Simulation summary

When an Al atom (in C4H10AlO; bonded to O and C, and to 2 Ru of the surface) of reacted AlMe2(OiPr) (split into C4H10AlO (on Ru) and CH4 (with H from the slab, with no bond to the surface)) on (0001) surface of ruthenium with every fcc hollow occupied by one hydrogen atom (at a coverage of 0.99/nm²) is calculated with RPBE ΔSCF on r2SCAN+rVV10 geometries (remark: not checked against measurements; other products may be lower), the core-level Al 2p3/2 binding-energy shift (relative to Al bonded to O and 2 C in gaseous AlMe2(OiPr), after adding the adsorbate-free surface's work function) is -1.94 eV. When a C atom (bonded to H and 2 C; one of 5 alike) of intact adsorbed PhSH on bare TiN(100) surface (at a coverage of 0.86/nm²) is calculated with r2SCAN on r2SCAN+rVV10 geometries, the Q_Bader of C (ground state) is -0.16 e, the q_Bader(C) with the core hole (hole charge included) is -1.31 e, the Bader electron gain ΔN of the adsorbate in response to core ionization (overestimates the transferred charge) is 1.03 and the range of initial-state C 1s core-level shifts among like atoms (max − min) is 0.23 eV. When MoCl5 adsorbed on a full inhibitor layer of aniline (bound by aniline → C6H6N* + H*; 1.7 per nm²), less one molecule per cell, on amorphous HfO2 with no terminating surface groups (lateral cell area: 1.19 nm²) is calculated with rev-vdW-DF2//r2SCAN+rVV10 (remark: not checked against measurements; includes a rearrangement of the surface; one patch of a glass that a learned potential made; the reference layer relaxed to a lower form), the adsorption energy for molecular (undissociated) adsorption, negative if favorable is -2.51 eV. When a Hf atom (bonded to 6 O at 2.04 to 2.31 Å; 2.7 Å into the monoclinic HfO2(010) from the electrode's outer plane) in a stack of (010)-oriented monoclinic HfO2 between (110)-oriented molybdenum electrodes with an additional 5.6 oxygen atoms per square nanometre is calculated with PBEsol ΔSCF on r2SCAN geometries (remark: atoms' shifts narrowly missed their lab check; one small model of the interface; a final state screened by an electron from the metal, up to 1 eV under the poorly screened one; the shift's zero is unsure by a few tenths of an eV; the frozen core made Hf's shifts 21% too large in test molecules), the ΔBE(Hf 4f) vs. the mean in monoclinic HfO2(010) at 3–5.5 Å from the metal is -0.61 eV, the ΔE_init(Hf 4f) relative to the mean binding energy 3–5.5 Å from the metal in monoclinic HfO2(010) is -0.08 eV and the screening-induced part of the Hf 4f BE shift (total minus initial-state) relative to the mean line 3 to 5.5 Å from the metal in monoclinic HfO2(010) is -0.53 eV.